Simulation summary

La2PbRh2(010) surface (Cmmm, orthorhombic) by RPBE (remark: on the La side of (010), nearest to Rh) → DFT-RPBE N2 dissociation barrier starting from the gas-phase molecule 1.59 eV